{"formula": "Bi3InO6", "sg": "R-3", "xc": "GW (G0W0 from r²SCAN)", "calculated energy band gap [eV]": 3.66}
{"formula": "CoZnEu2O2Se2", "sg": "P3m1, No. 156", "xc": "HSE06", "calculated energy band gap [eV]": 0.88}
{"formula": "Li2K2P2O7", "sg": "C2/c, No. 15", "xc": "HSE06", "calculated energy band gap [eV]": 7.09}
{"formula": "MnPaTiO6", "sg": "C2/c", "xc": "HSE06", "calculated energy band gap [eV]": 2.49}